| crystal | symmetry | theory | linear dichroism of the O K edge [Mb] | depth of the O K edge's first peak under the conduction band by the Bethe-Salpeter equation [eV] |
|---|---|---|---|---|
| hexagonal La2Si3O9 | P63/m, hexagonal | BSE on r2SCAN | 0.64 | 1.2 |
| orthorhombic Bi2GeO5 | Cmc21, orthorhombic | BSE on r2SCAN | 1.73 | -0.8 |
| monoclinic TiW2O8 | C2/c, monoclinic | BSE on r2SCAN | 2.67 | 0.1 |
| rhombohedral Sr3Sc4O9 | R3, rhombohedral | BSE on r2SCAN | 0.74 | -0.2 |
| natroxalate (sodium oxalate) | - | BSE on r2SCAN | 6.29 | 4.5 |
| H-lanthanum borate | - | BSE on r2SCAN | 2.52 | 1.1 |
| hexagonal quicklime (CaO) | P63/mmc, hexagonal | BSE on r2SCAN | 2.73 | 0.7 |
| CdGe2O5 | P-1 | BSE on r2SCAN | 1.71 | -1.6 |
| triclinic sodium orthostannate (Na4SnO4) | P-1, triclinic | BSE on r2SCAN | 3.24 | 1.4 |
| monoclinic YCuW2O8 | P2/c, monoclinic | BSE on r2SCAN | 1.49 | 1.1 |
| rhombohedral Sr3ZnPtO6 | R-3c, rhombohedral | BSE on r2SCAN | 0.95 | 2.5 |
| orthorhombic lithium metasilicate (Li2SiO3) | Cmc21, orthorhombic | BSE on r2SCAN | 1.596 | 0.5 |
| monoclinic PbZrO4 | P2/c, monoclinic | BSE on r2SCAN | 2.44 | 0.9 |
| orthorhombic cesium metavanadate (CsVO3) | Pbcm, orthorhombic | BSE on r2SCAN | 2.33 | 1.8 |
| 2H-cuprous aluminate | P63/mmc, hexagonal | BSE on r2SCAN | 2.53 | 0.7 |
| NaAgO | I4/mmm | BSE on r2SCAN | 1.366 | 0.3 |
| ramsdellite titanium dioxide | Pnma, orthorhombic | BSE on r2SCAN | 1.07 | 0.7 |
| orthorhombic K3LiP2O7 | C2221, orthorhombic | BSE on r2SCAN | 2.16 | 0.7 |
| Ba3(AsO4)2 | R-3m | BSE on r2SCAN | 2.03 | 2.3 |
| tetragonal HoZnAsO | P4/nmm, tetragonal | BSE on r2SCAN | 0.78 | -0.5 |
| huntite-type YGa3(BO3)4 | R32 | BSE on r2SCAN | 2.28 | 1.0 |
| monoclinic SnW2O8 | C2/c, monoclinic | BSE on r2SCAN | 1.65 | 0.6 |
| 3R-CuRhO2 | - | BSE on r2SCAN | 2.07 | -0.1 |
| orthorhombic BiMg2VO6 | Cmcm, orthorhombic | BSE on r2SCAN | 1.34 | 0.8 |